DFT results

Task: estimate the r²SCAN+rVV10 result for amorphous Ta13.8Zr11.3La7.1O67.8 (remark: a learned potential made the glass).
Answer: average BEC of La 4.41 e, average BEC of O -2.52 e, average BEC of Ta 5.78 e and average BEC of Zr 5.24 e

Task: estimate the r²SCAN+rVV10 result for amorphous Ta16.9Ti11.2Nb2.1O69.8 (remark: a learned potential made the glass).
Answer: average BEC of Nb 6.09 e, average BEC of O -2.55 e, average BEC of Ta 6.35 e and average BEC of Ti 5.05 e

Q: What does r²SCAN+rVV10 give for amorphous C56B35H9 at 2.450 g/cm³ (remark: a learned potential made the glass)?
A: The average BEC of B is 1.27 e, the average BEC of C is -0.79 e and the average BEC of H is -0.03 e.

Q: What does r²SCAN+rVV10 give for amorphous Hf16.5Zr8.4Si6.6Al5.1O48.8N14.6 (remark: a learned potential made the glass)?
A: The average BEC of Al is 3.02 e, the average BEC of Hf is 4.78 e, the average BEC of N is -2.91 e, the average BEC of O is -2.40 e, the average BEC of Si is 3.46 e and the average BEC of Zr is 4.90 e.

Task: estimate the r²SCAN+rVV10 result for amorphous Sn23.3Ge6.2Zn3.1Al2.1O65.3 (remark: a learned potential made the glass).
Answer: average BEC of Al 2.95 e, average BEC of Ge 3.69 e, average BEC of O -2.02 e, average BEC of Sn 4.11 e and average BEC of Zn 2.31 e

Task: estimate the r²SCAN+rVV10 result for amorphous In26.5W6Mg4.9O62.6 (remark: a learned potential made the glass).
Answer: average BEC of In 3.33 e, average BEC of Mg 2.19 e, average BEC of O -2.14 e and average BEC of W 5.69 e

Q: What does r²SCAN+rVV10 give for amorphous In66Ga24Sn10 oxide (remark: a learned potential made the glass)?
A: The average BEC of Ga is 3.02 e, the average BEC of In is 3.27 e, the average BEC of O is -2.12 e and the average BEC of Sn is 4.03 e.

Task: estimate the r²SCAN+rVV10 result for amorphous Al20.3Y9.2Hf8.8O61.8 (remark: a learned potential made the glass).
Answer: average BEC of Al 2.82 e, average BEC of Hf 4.55 e, average BEC of O -2.13 e and average BEC of Y 3.72 e

Task: estimate the r²SCAN+rVV10 result for amorphous germanium-tellurium-selenium (40 at.% Ge, 22 at.% Te and 38 at.% Se) (remark: a learned potential made the glass).
Answer: average BEC of Ge 2.27 e, average BEC of Se -1.68 e and average BEC of Te -1.21 e

Task: estimate the r²SCAN+rVV10 result for amorphous Si25B10.2Ba2.7O50.3N11.8 (remark: a learned potential made the glass).
Answer: average BEC of B 2.06 e, average BEC of Ba 2.56 e, average BEC of N -1.95 e, average BEC of O -1.70 e and average BEC of Si 3.21 e

Q: What does r²SCAN+rVV10 give for amorphous Al32.6Zr6.2O61.2 (remark: a learned potential made the glass)?
A: The average BEC of Al is 2.84 e, the average BEC of O is -1.98 e and the average BEC of Zr is 4.63 e.

Task: estimate the r²SCAN+rVV10 result for amorphous SiCN:H (22 at.% Si, 18 at.% C, 21 at.% N and 39 at.% H, density 2.007 g/cm³) (remark: a learned potential made the glass).
Answer: average BEC of C -0.62 e, average BEC of H -0.02 e, average BEC of N -2.32 e and average BEC of Si 2.73 e

Task: estimate the r²SCAN+rVV10 result for amorphous Si67La20Al13 oxide (remark: a learned potential made the glass).
Answer: average BEC of Al 2.71 e, average BEC of La 3.82 e, average BEC of O -1.78 e and average BEC of Si 3.24 e

Task: estimate the r²SCAN+rVV10 result for amorphous arsenic-selenium-sulfur (7 at.% As, 60 at.% Se and 33 at.% S) (remark: a learned potential made the glass).
Answer: average BEC of As 1.48 e, average BEC of S -0.30 e and average BEC of Se 0.00 e

Task: estimate the r²SCAN+rVV10 result for amorphous Al15.5Ta12.8Hf5.4O66.2 (remark: a learned potential made the glass).
Answer: average BEC of Al 3.08 e, average BEC of Hf 4.94 e, average BEC of O -2.19 e and average BEC of Ta 5.51 e

Task: estimate the r²SCAN+rVV10 result for amorphous In35.1Mg6.2O58.8 (remark: a learned potential made the glass).
Answer: average BEC of In 3.20 e, average BEC of Mg 2.07 e and average BEC of O -2.13 e

Task: estimate the r²SCAN+rVV10 result for amorphous La31.7Hf6.9O61.4 (remark: a learned potential made the glass).
Answer: average BEC of Hf 4.71 e, average BEC of La 4.09 e and average BEC of O -2.65 e

Task: estimate the r²SCAN+rVV10 result for amorphous Si24.3Na13.4B2.8O59.5 (remark: a learned potential made the glass).
Answer: average BEC of B 2.03 e, average BEC of Na 1.07 e, average BEC of O -1.59 e and average BEC of Si 3.07 e

Q: What does r²SCAN+rVV10 give for amorphous Hf36.6O43.7N19.7 (remark: a learned potential made the glass)?
A: The average BEC of Hf is 4.93 e, the average BEC of N is -3.25 e and the average BEC of O is -2.67 e.

Q: What does r²SCAN+rVV10 give for amorphous germanium-arsenic-selenium (13 at.% Ge, 42 at.% As and 45 at.% Se) (remark: a learned potential made the glass)?
A: The average BEC of As is 0.64 e, the average BEC of Ge is 2.29 e and the average BEC of Se is -1.26 e.

Q: What does r²SCAN+rVV10 give for an amorphous solid of 10.0% As, 32.5% Ge, 57.5% Se by atoms (remark: a learned potential made the glass)?
A: The average BEC of As is 0.74 e, the average BEC of Ge is 2.28 e and the average BEC of Se is -1.40 e.

Task: estimate the r²SCAN+rVV10 result for amorphous Si13.8Al12.3La11.2O62.8 (remark: a learned potential made the glass).
Answer: average BEC of Al 2.73 e, average BEC of La 3.95 e, average BEC of O -1.93 e and average BEC of Si 3.17 e

Task: estimate the r²SCAN+rVV10 result for amorphous Ta50La25Nb25 oxide (remark: a learned potential made the glass).
Answer: average BEC of La 4.51 e, average BEC of Nb 5.77 e, average BEC of O -2.43 e and average BEC of Ta 5.86 e

Q: What does r²SCAN+rVV10 give for amorphous germanium-silicon-arsenic-selenium (28 at.% Ge, 24 at.% Si, 8 at.% As and 40 at.% Se) (remark: a learned potential made the glass)?
A: The average BEC of As is -0.93 e, the average BEC of Ge is 1.15 e, the average BEC of Se is -1.63 e and the average BEC of Si is 1.74 e.

Task: estimate the r²SCAN+rVV10 result for amorphous Al20.9Si20.1O33.6N25.3 (remark: a learned potential made the glass).
Answer: average BEC of Al 2.75 e, average BEC of N -2.23 e, average BEC of O -1.91 e and average BEC of Si 3.17 e

Task: estimate the r²SCAN+rVV10 result for amorphous Si24.8Mg12.8O62.4 (remark: a learned potential made the glass).
Answer: average BEC of Mg 2.03 e, average BEC of O -1.65 e and average BEC of Si 3.11 e

Task: estimate the r²SCAN+rVV10 result for amorphous Zn43Sn37In20 oxide (remark: a learned potential made the glass).
Answer: average BEC of In 3.28 e, average BEC of O -2.10 e, average BEC of Sn 4.03 e and average BEC of Zn 2.19 e

Task: estimate the r²SCAN+rVV10 result for amorphous Hf27.7Si5.7O66.7 (remark: a learned potential made the glass).
Answer: average BEC of Hf 4.93 e, average BEC of O -2.35 e and average BEC of Si 3.59 e

Task: estimate the r²SCAN+rVV10 result for amorphous Si20.9Mg18.6O60.5 (remark: a learned potential made the glass).
Answer: average BEC of Mg 2.03 e, average BEC of O -1.69 e and average BEC of Si 3.06 e

Task: estimate the r²SCAN+rVV10 result for amorphous Al21La12Si5.8O61.2 (remark: a learned potential made the glass).
Answer: average BEC of Al 2.69 e, average BEC of La 3.96 e, average BEC of O -2.01 e and average BEC of Si 3.15 e

Task: estimate the r²SCAN+rVV10 result for amorphous germanium-tellurium-sulfur (24 at.% Ge, 26 at.% Te and 50 at.% S) (remark: a learned potential made the glass).
Answer: average BEC of Ge 2.66 e, average BEC of S -1.40 e and average BEC of Te 0.24 e

Q: What does r²SCAN+rVV10 give for amorphous Al20.8La14.9Zr3.5O60.7 (remark: a learned potential made the glass)?
A: The average BEC of Al is 2.72 e, the average BEC of La is 4.01 e, the average BEC of O is -2.19 e and the average BEC of Zr is 4.62 e.